Task: estimate the ωB97M-V//r2SCAN+rVV10 result for SiMe3(OH) adsorbed on amorphous SiO2 with 4.1 OH per nm² (non-dissociative adsorption, θ = 0.69 nm⁻²) (remark: the same calculation in r2SCAN+rVV10 missed its lab check; one small patch, and a learned potential made the glass; the surface is metastable, as it has a lower form).
Answer: adsorption energy (negative if bound) -1.11 eV